DFT results

- fluorinated m-HfO2(001) (7.6 bridging F nm⁻²) after exchange of 3.8 O nm⁻² for 2 F apiece, reaction O(surface) + 2 HF(g) → 2 F(surface) + H2O(g), lateral cell area of 1.05 nm²: r2SCAN+rVV10 (remark: not checked against measurements; the starting surface has a lower form) mean reaction energy (from zero up to this coverage) -1.86 eV, mean reaction energy (from 2.8 per nm² up to this coverage) -1.73 eV
- wurtzite CdSe (P63mc), Re on Cd's site: r2SCAN+rVV10 with HSE06 band edges zero phonon line (electron capture at charge +2) 0.87 eV, relaxation energy (electron capture at charge +2) 0.18 eV, mean phonon energy (electron capture at charge +2) 19 meV, lower bound on the Huang Rhys factor (electron capture at charge +2) 9.5, classical barrier to nonradiative capture (electron capture at charge +2) 0.66 eV, emission width at 300 K (electron capture at charge +2) 0.23 eV
- aqueous cleavage of the Zn-O bond of Zn(OH)(H2O)2-OSn(OH)3 (a cluster model of an oxide of In, Ga, Zn or Sn, such as IGZO or ITO) by water, hydrolysis in pure water, 3 additional explicit water molecules: r2SCAN-D4/SMD//B3LYP-D4 (remark: this method missed its lab check; the change with temperature is unreliable; the metal has fewer neighbors than in many solids, so may react far more easily than its film; the metal may hold too few waters; ωB97M-V's barriers on metals are below measured ones; forms with a further bridge, which can be much lower, were left out) log10 of the Eyring rate per bond in s⁻¹ (80 °C, in pure water) 7.9, log10 of the Eyring rate per bond in s⁻¹ (160 °C, in pure water) 9.0
- orthorhombic ZrSi2 (Cmcm, orthorhombic), vacancy-mediated Ni diffusion, on Si's site, paired with a Si vacancy, axes c < a < b: RPBE on r2SCAN geometries (remark: the same calculation in r2SCAN missed its lab check) activation energy of diffusion at a fixed vacancy concentration 1.23 eV
- [Ru(C3H3O4)(H2O)4]+ in aqueous media, octahedral, singlet, ligand bound by 2 carboxyl O, protonated at carboxyl O; ligand, in any protonation state: malonate: ωB97M-V/SMD//B3LYP-D4 with no outer waters lowest Wiberg bond order from Ru to the ligand's carboxyl O 0.32, highest Wiberg bond order from Ru to the ligand's carboxyl O 0.37, lowest Wiberg bond order from Ru to water 0.26, highest Wiberg bond order from Ru to water 0.29
- reaction AlH3(N(CH3)3)* → AlH3* + N(CH3)3* on Al-terminated θ-CuAl2(001) precovered with 0.5 iPr-amd per nm², 1.83 nm² cell, iPr-amd: N,N'-diisopropylacetamidinate: optB88-vdW//rev-vdW-DF2 (remark: the same calculation in rev-vdW-DF2 missed its lab check on clean surfaces' barriers; only an estimate, as no saddle converged; the clean surface's cell may differ in width) energy of the transition state less that on the clean surface, both relative to the gas -0.03 eV
- bare MgO(100), reaction Mg* + 2 HCl(g) + en(g) → Mg vacancy holding 2 H + MgCl2(en)(g) (en = ethylenediamine) at a top Mg atom (originally bonded to 5 O), 1.41 nm² cell: RPBE//r2SCAN+rVV10 (remark: not checked against measurements) overall reaction energy per atom removed -0.97 eV
- Ru(0001) + 1/4 ML O (hcp hollows, 2×2), band of the skeletal bend at N bonded to two C and two Ru (mixed with the rock of CH3 bonded to N; symmetric Ru-N stretch of N bonded to two C and two Ru; the highest in wavenumber of 3 such; one mode per cell) at the reacting site after the step Ti(NMe2)4 → Ti(NMe2)3* + NMe2*, lateral cell size 1.0 nm²: rev-vdW-DF2 (remark: not checked against measurements; the product may have lower forms) infrared intensity (per cell, field normal to the surface) 0.1 km/mol
- hexagonal SiC (P6_3mc, hexagonal), C primary knock-on atom (PKA), 4H, [0.01 0.04 -0.05 1] PKA from one of the symmetry-inequivalent sites, CN = 4 (Si), 192-atom box, 0 K, E_PKA = 67.5 eV, 69° off a NN direction, impact parameter b = 0.1 Å for Si at 3.1 Å downrange, single run: PBEsol on r2SCAN geometries (remark: not checked against measurements) energy stored in the relaxed damage 5.30 eV
- (B, Ta) co-doped anatase TiO2 (1 B_Ti + 1 Ta_Ti in 16 f.u.), lowest-energy configuration found, zero stress, space group P1, axes of the ideal anatase cell with a ≤ b: LDA (remark: not checked against measurements; includes local shifts around the defects) mean polar displacement of Ti along a 0.010 Å, mean polar displacement of Ti along b 0.007 Å, mean polar displacement of Ti along c 0.003 Å
- amorphous C96H54 (a-C:H, [H] = 36 at.%), reaction C=C + HBr → C(Br)-CH of one molecule with one C=C bond, at one 1.34 Å bond picked as typical, with the attacked C bonded to 1 H and 2 C, and the double bond's other C to 3 C at angles of 113° and 127° to the bond: PBE0-D3(BJ) on r2SCAN+rVV10 geometries (remark: the glass is a bond-switching model; the highest of 2 saddles) calculated gap of the cell at Γ (at the transition state) 2.66 eV
- cubic GaAs (F-43m, cubic), F interstitial at the Ga core of the perfect 60° dislocation, Burgers vector 1/2⟨110⟩, line along ⟨110⟩, glide plane (111), core structure: glide set, with a 5/7 ring and a single period, one defect per 16.0 Å of line: r2SCAN (remark: this method missed its lab check in Si; includes the potential of a charged line, which depends on the cell) binding energy to the dislocation (positive if they attract, Fermi level 0.16 eV above the valence band) 1.51 eV, binding energy to the dislocation (positive if they attract, Fermi level 0.72 eV above the valence band) 1.39 eV
- inward diffusive transport of O at the mixed Al–Rh termination of RhAl(110), 1.3 × 10¹⁴ O atoms/cm², migration from the most favorable site no deeper than 2.15 Å to the most favorable one 2.15–4.3 Å deep: RPBE on rescaled rev-vdW-DF2 geometries (remark: not checked against measurements) overall barrier (without zero-point energy) 0.40 eV
- HfSSe (Se-Hf-S from the bottom) on HfSe2 bilayer midway between AbC AbC and AbC BcA stacking, stacking listed bottom to top, anions in uppercase, layers strained to a common in-plane lattice constant: optB86b-vdW (remark: not checked against measurements) electrostatic potential step (vacuum above minus below) 31.6 mV
- wurtzite ZnO (P63mc), Cu on Zn's site next to Si on Zn's site, charge +1, C1 symmetry, local vibrational mode: the 6th highest of 6, mostly of atoms other than the defect's Si, in a phonon gap: r2SCAN (remark: its lab check passed, but had no case like this) harmonic wavenumber 291 cm-1, harmonic wavenumber (³⁰Si in place of ²⁸Si at the defect's Si) 290 cm-1
- dissociation step *CH3CCH → *CH3C + *CH on the (110) facet of CoSi2 terminated by both Co and Si: rev-vdW-DF2 C-C distance in the transition state (breaking bond) 2.53 Å, magnitude of the transition state's imaginary frequency (rigid slab) 289 cm-1, net Bader charge on the adsorbate in the transition state -2.65 e, zero-point correction to the forward barrier -0.09 eV